a learned potential, on slabs that it relaxed and DFT didn't gives Ca3LaGe4 [Pmm2] an area-weighted surface energy of the Wulff shape (MLIP-relaxed slabs, no DFT relaxation) of 0.77 J m-2, a surface area share of the dominant form in the equilibrium morphology (slabs relaxed by ML potential, not DFT) of 55 %, an equilibrium crystal shape (ECS) flatness (slabs relaxed by ML potential, not DFT) of 1.14, an equilibrium morphology elongation (slabs optimised with an ML potential, not with DFT) of 1.21 and a sphericity of the equilibrium crystal shape from slabs relaxed with a machine-learning potential rather than DFT of 0.87.